First-principles data

[collision theory for hard spheres 5 Å across] the gas-phase oxidative addition Ir(C2H4)(acac) + H2 → IrH2(C2H4)(acac), acac: acetylacetonate (remark: not checked against measurements; no saddle was found, and the real rate may be far lower; may be far slower at low pressure): log10 rate constant (upper bound, cm3 molecule-1 s-1, 100 °C, high-P limit) = -8.8, log10 rate constant (upper bound, cm3 molecule-1 s-1, 200 °C, high-P limit) = -8.8, log10 rate constant (upper bound, cm3 molecule-1 s-1, 300 °C, high-P limit) = -8.7, log10 rate constant (upper bound, cm3 molecule-1 s-1, 400 °C, high-P limit) = -8.7
[PBEsol ΔSCF on r2SCAN geometries] 4H-SiC, O–N complex (O_i–N_C), 4H polytype, charge +1, on the C site with 4 Si at 1.88 to 1.90 Å, atom: Si with 1 O at 1.59 Å, 2 C at 1.82 Å and 1 N at 1.88 Å, 1.6 Å from the defect (remark: such values missed their lab check; the frozen core may make Si's shifts 10 to 20% too large): Si 2p core-level shift relative to the same site in the perfect crystal = 1.29 eV, Si 2p core-level shift with respect to the site-averaged pristine bulk value = 1.31 eV
[r2SCAN+rVV10] hydroxylated monoclinic ZrO2(001), with 7.5 bridging OH per nm², reaction O-H* + HfCp(NMe2)3 → O-Hf(C5H5)(NMe2)2* + HNMe2 (first ligand exchange), cell area 1.07 nm² (remark: not checked against measurements; a ligand has slipped in that state): energy change on reactant adsorption (adsorbed minus separated) = -1.37 eV
[rev-vdW-DF2 on r2SCAN+rVV10 geometries] porous methylated silica glass (SiCOH) containing two CH3 groups per three Si (modeled by Si27C18O45H54), reaction Si-O + HCl → Si-Cl + H-O of one molecule with one Si-O bond, one site picked for a low-lying TS, d(Si–O) = 1.63 Å, ∠Si–O–Si = 144°, attacked Si bound to 3 O + 1 C, leaving O to 2 Si (remark: barely checked against measurements; the glass is a bond-switching model; probably about 0.2 eV too low, to judge by coupled cluster on molecules): energy of the activated complex relative to the free gas and the bare glass = 0.86 eV, transition-state energy above the molecule's lowest state beside the bond = 1.17 eV